Computed values

hexagonal Pt2Si3 (P63/mmc), Ni_Si (4-fold site), substitution level 1/18
functional: r2SCAN+rVV10
substitution energy: 0.4 eV

orthorhombic Si3CGe2 (C2221), B_C, substitution level 1/4
functional: r2SCAN+rVV10
substitution energy: 0.1 eV

hexagonal NbCu2 (P6/mmm), Hf_Nb, substitution level 1/12
functional: PBEsol
substitution energy: -0.5 eV

CaPtPdGa2 (I-4m2), Sn substituting for Ga, 1 in 10
functional: optB86b-vdW
remark: doubtful: it includes the strain energy of another functional's geometry
substitution energy: 0.4 eV

Heusler ScAu2Al, Pb_Al, substitution level 1/8
functional: PET-OMAD-S (machine-learned potential)
substitution energy: 1.0 eV

Ba3MnSn2O9 (P-3m1), Pb substituting for Sn, 1 in 4
functional: r2SCAN
remark: doubtful: it includes the strain energy of another functional's geometry
substitution energy: 2.8 eV

tetragonal Ta5Mo3 (I4mm), Zr_Ta (site 1 of 4), substitution level 1/20
functional: PBEsol
substitution energy: 0.6 eV

rhombohedral Mg2Pd3Sn2 (R3m), Li_Pd (site 2 of 3), substitution level 1/12
functional: HSE06
remark: doubtful: it includes the strain energy of another functional's geometry
substitution energy: 1.3 eV

tetragonal BaAg4As2 (P42/mnm), Se_As, substitution level 1/8
functional: r2SCAN+SOC
remark: doubtful: it includes the strain energy of another functional's geometry
substitution energy: -0.8 eV

pyrochlore Gd2Sn2O7, C_O (next to 4 Gd), substitution level 1/28
functional: SevenNet-0 (machine-learned potential)
substitution energy: 8.2 eV

rhombohedral B4PAs2Sb (R3m), Si_B (next to 4 As), substitution level 1/16
functional: PBEsol+D3
remark: doubtful: it includes the strain energy of another functional's geometry
substitution energy: 1.7 eV

LaScB2O6 (R-3), Sr substituting for La, 1 in 4
functional: PBEsol
remark: doubtful: it includes the strain energy of another functional's geometry
substitution energy: 3.4 eV

GeSb2Te4 (R3m), Ti substituting for Ge, 1 in 7
functional: r2SCAN+rVV10
substitution energy: -0.9 eV

chalcopyrite CdGeP2 (I-42d), Ti substituting for Cd, 1 in 8
functional: r2SCAN+rVV10
substitution energy: -0.3 eV

trigonal La3AuGa3Ge2 (P31m), Hg_Au, substitution level 1/6
functional: r2SCAN
substitution energy: 1.0 eV

monoclinic Cd7S2Se3Te2 (Cm), Bi_Te (site 1 of 2), substitution level 1/6
functional: BLYP
remark: doubtful: it includes the strain energy of another functional's geometry
substitution energy: 1.7 eV